Simulation summary

With ωB97M-V//ωB97X-D3(BJ) (ωB97X-V for some structures), we obtain for the reactant complex for gas-phase oxidative addition of CH₃CH₂I to Ru(C₆H₆) to give Ru(C₂H₅)(C₆H₆)I (S = 1) (remark: not checked against measurements) an enthalpy at 298 K relative to the separated reactants of -86.8 kJ/mol.

With ωB97M-V//ωB97X-D3(BJ), we obtain for the reactant complex of the gas-phase reaction Al(CH3CH(CH3)O)(CH3)2 + Si(OOH)(OSiH3)3 → Al(OOSi(OSiH3)3)(CH3)2 + CH3CH(CH3)OH (singlet; second reactant: a molecular model of a hydroperoxide; surface modeled: silica) (remark: not checked against measurements) an enthalpy at 298 K relative to the separated reactants of -111.4 kJ/mol.

With PW6B95-D3(BJ)//ωB97X-D3(BJ), we obtain for the prereaction complex in the gas-phase formation of Al(OSi(CH₃)(OSiH₃)₂)(CH₃)₂ from Al(CH₃)₃ and Si(O)(OSiH₃)₂ (singlet; second reactant: a molecular model of a silanone, which is an Si=O; surface modeled: silica) (remark: not checked against measurements) an enthalpy at 298 K relative to the separated reactants of -30.3 kJ/mol.

With r2SCAN-D4//ωB97X-D3(BJ), we obtain for an intermediate in the oxidative addition reaction CuCl + SiH₂Cl₂ → Cu(SiH₂Cl)Cl₂ in the gas phase (off-pathway species, S = 0, with both reactant-side and product-side bonds) (remark: not checked against measurements) an enthalpy at 298 K relative to the separated reactants of -107.9 kJ/mol.

Calculations on the reactant complex of the gas-phase protolysis MoO2Br2 + CH3OH → MoO2(CH3O)Br + HBr (singlet) with ωB97M-V//ωB97X-D3(BJ) (remark: not checked against measurements) yield an enthalpy at 298 K relative to the separated reactants of -46.7 kJ/mol.

With ωB97M-V//ωB97X-D3(BJ), we obtain for the product adduct in the gas-phase ligand-exchange reaction of ZrCl₄ with Zn(C₂H₅)₂ to give Zr(C₂H₅)Cl₃ and Zn(C₂H₅)Cl (calculated as a singlet) (remark: not checked against measurements) an enthalpy at 298 K relative to the separated reactants of -60.8 kJ/mol.

With ωB97M-V//ωB97X-D3(BJ), we obtain for the gas-phase adduct of Al(CH₃)₃ with N₂H₄ preceding protonolysis to Al(NH₂NH)(CH₃)₂ and CH₄ (calculated as a singlet) (remark: not checked against measurements) an enthalpy at 298 K relative to the separated reactants of -102.7 kJ/mol.

With PW6B95-D3(BJ)//ωB97X-D3(BJ), we obtain for the product complex of the gas-phase oxygen transfer Ir(MeCp) + N2O → IrO(MeCp) + N2 (S = 1) (remark: not checked against measurements; strong spin-orbit coupling is left out) an enthalpy at 298 K relative to the separated reactants of -353.3 kJ/mol.

With PW6B95-D3(BJ)//ωB97X-D3(BJ), we obtain for an intermediate local minimum on the potential energy surface of the gas-phase protolysis RhCl(CO)₂ + N₂H₄ → Rh(NH₂NH)(CO)₂ + HCl (singlet electronic state, H still bonded to N and Rh newly bonded to N, no other reacting bonds present) (remark: not checked against measurements) an enthalpy at 298 K relative to the separated reactants of -58.9 kJ/mol.

Calculations on the reactant complex of the gas-phase reaction Zr(N(CH3)2)4 + SiH(NH2)3 → ZrH(N(CH3)2)3 + Si(NH2)3(N(CH3)2) (singlet; second reactant: a molecular model of a hydride on nitride; surface modeled: silicon nitride) with ωB97M-V//ωB97X-D3(BJ) (remark: not checked against measurements) yield an enthalpy at 298 K relative to the separated reactants of -55.2 kJ/mol.

With ωB97M-V//ωB97X-D3(BJ), we obtain for the complex of RuF₄ with SiCl₃F produced in the gas-phase abstraction reaction between RuF₅ and SiCl₃ (quintet) (remark: not checked against measurements) an enthalpy at 298 K relative to the separated reactants of -447.9 kJ/mol.

Calculations on the reactant complex of the gas-phase reaction Al(CH3CH(CH3)O)(CH3)2 + cyclo[NHSiH2NHSiH2] → Al(cyclo[NSiH2NHSiH2])(CH3)2 + CH3CH(CH3)OH (singlet; second reactant: a molecular model of a silazane ring of two Si; surface modeled: silicon nitride) with r2SCAN-D4//ωB97X-D3(BJ) (remark: not checked against measurements; a structure keeps a stray imaginary mode) yield an enthalpy at 298 K relative to the separated reactants of -93.4 kJ/mol.